Simulation summary

amorphous SiO2 with a surface OH density of 4.1 nm⁻², band of the symmetric C-H stretch of CH2 bonded to C and Si (one mode per cell) at the reacting site after the step O-H* + O-Si(nPr)Cl2* → (O)2Si(nPr)Cl* + HCl (earlier: Si(nPr)Cl3 binds at O-H and loses Cl as HCl), cell covering 1.5 square nanometres by rev-vdW-DF2 (remark: not checked against measurements; one small patch, and a learned potential made the glass; the product may have lower forms) → IR band intensity per simulation cell (electric field along the surface normal) 0.4 km/mol
bare monoclinic ZrO2(-111), band of the Hf-Cl stretch of Cl bonded to Hf (one mode per cell) at the reacting site before the step HfCl3* → HfCl2* + Cl* (earlier: HfCl4 dissociates at its bond to Cl), 1.3 nm² cell by GGA-PBEsol (remark: not checked against measurements) → IR band intensity per simulation cell (electric field along the surface normal) 20 km/mol
β-Si3N4(0001) surface terminated with 6.0 NH2 and 6.0 NH per nm², band of the antisymmetric N-C stretch of CH3 bonded to N (2 modes per cell) at the reacting site after the step N-H* + Hf(NMe2)4 → N-Hf(NMe2)3* + HNMe2, cell covering 1.5 square nanometres by r2SCAN+rVV10 (remark: not checked against measurements; the product may have lower forms) → IR band intensity per simulation cell (electric field along the surface normal) 12 km/mol
bare (0001)-oriented Ru, band of the antisymmetric C-H stretch of CH2 bonded to C and Zn (mixed with the antisymmetric C-H stretch of CH3 bonded to C; one mode per cell) at the reacting site before the step ZnEt* → Zn* + Et* (earlier: ZnEt2 dissociates at its bond to Et), cell covering 1.0 square nanometres by GGA-PBEsol (remark: not checked against measurements) → IR band intensity per simulation cell (electric field along the surface normal) 0.0 km/mol
bare buckled-dimer Ge(100)-p(2×2) surface, band of the antisymmetric N-C stretch of CH3 bonded to N (mixed with the rock of CH3 bonded to N; the higher in wavenumber of 2 such; 4 modes per cell) at the reacting site after the step Hf(NMe2)4 → Hf(NMe2)3* + NMe2*, cell covering 1.3 square nanometres by GGA-PBEsol (remark: not checked against measurements; another conformer than in r2SCAN+rVV10; the product may have lower forms) → IR band intensity per simulation cell (electric field along the surface normal) 8.2 km/mol
cubic (zinc-blende) ZnS(110) with H2S adsorbed two-thirds molecularly and one-third dissociatively as SH and H, at one molecule per surface Zn site, band of the S-H stretch of weakly hydrogen-bonded SH bonded to Si and Zn (one mode per cell) at the reacting site after the step S-H* + SiMe3(NMe2) → S-SiMe3* + HNMe2, cell covering 1.2 square nanometres by rev-vdW-DF2 (remark: not checked against measurements; the product may have lower forms) → IR band intensity per simulation cell (electric field along the surface normal) 6.6 km/mol
amorphous InGaZnO4 with 6.9 OH per nm², band of the antisymmetric C-H stretch of CH3 bonded to C (6 modes per cell) at the reacting site before the step O-H* + O-SiH2(NHtBu)* → (O)2SiH2* + tBuNH2 (earlier: SiH2(NHtBu)2 binds at O-H and loses NHtBu as tBuNH2), 1.2 nm² cell by GGA-PBEsol (remark: not checked against measurements; one small patch, and a learned potential made the glass) → IR band intensity per simulation cell (electric field along the surface normal) 30 km/mol
bare (111)-oriented Al, band of the rock of CH3 bonded to N (the 2nd highest in wavenumber of 4 such; one mode per cell) at the reacting site after the step SiMe3(NMe2) → SiMe3* + NMe2*, cell covering 1.1 square nanometres by GGA-PBEsol (remark: not checked against measurements; the product may have lower forms) → IR band intensity per simulation cell (electric field along the surface normal) 0.7 km/mol
otherwise clean Si0.25Ge0.75(001)-2×1, band of the bend of SiH bonded to two Ge and Si (mixed with the bend of SiH bonded to three Ge; the higher in wavenumber of 2 such; one mode per cell) at the reacting site before the step H* + H* → H2(g) (at neighbouring atoms of two dimers in one row (Si-H and Si-H)), cell covering 2.5 square nanometres by rev-vdW-DF2 (remark: not checked against measurements) → IR band intensity per simulation cell (electric field along the surface normal) 0.0 km/mol
clean Si(001)-2×1, band of the Si-Ge stretch of GeH3 bonded to Si (mixed with the motion of the slab's own bonds; one mode per cell) at the reacting site after the step GeH4(g) → GeH3* + H* (at the two atoms of one dimer (bare Si and bare Si)), 2.4 nm² cell by r2SCAN+rVV10 (remark: not checked against measurements; the product may have lower forms) → IR band intensity per simulation cell (electric field along the surface normal) 0.1 km/mol
bare (110)-oriented Mo, band of the C-C stretch of CH3 bonded to C (mixed with the C-C stretch of C bonded to three C and Ru; the lower in wavenumber of 2 such; one mode per cell) at the reacting site after the step Ru(dmbd)(CO)3 → Ru(dmbd)(CO)2* + CO* (dmbd = 2,3-dimethylbutadiene), cell covering 1.1 square nanometres by rev-vdW-DF2 (remark: not checked against measurements; the product may have lower forms) → IR band intensity per simulation cell (electric field along the surface normal) 2.0 km/mol
uncovered GaN(10-10), band of the antisymmetric Ga-N stretch of N bonded to three Ga and Si (the higher in wavenumber of 2 such; one mode per cell) at the reacting site after the step SiMe3(NMe2) → SiMe3* + NMe2*, cell covering 1.0 square nanometres by rev-vdW-DF2 (remark: not checked against measurements; the product may have lower forms) → IR band intensity per simulation cell (electric field along the surface normal) 0.0 km/mol